When ScFClI (R3m, #160) is calculated with HSE06+D3(BJ), the bulk modulus is 39 GPa.

When Pd3W2MoHf6 (Cmmm, #65) is calculated with SevenNet-l3i5 (machine-learned potential), the bulk modulus is 153 GPa.

We ran DFT-HSE06 on ZnCu4Hf (F-43m, #216) and found that its bulk modulus is 133 GPa.

We ran PET-OMat-S (machine-learned potential) on VTaSi2Sb2 (P4mm, #99) and found that its bulk modulus is 137 GPa.

We ran DFT-r2SCAN on AuMg2Sr (Cmcm, #63) and found that its bulk modulus is 38 GPa.

We ran DFT-HSE06 on AgLu2Mg (Fm-3m, #225) and found that its bulk modulus is 57 GPa.

We ran DFT-PBEsol on In4Cu (Pm-3m, #221) and found that its bulk modulus is 47 GPa.

We ran DFT-HSE06 on Sn2Cu2Ba (C2/m, #12) and found that its bulk modulus is 42 GPa.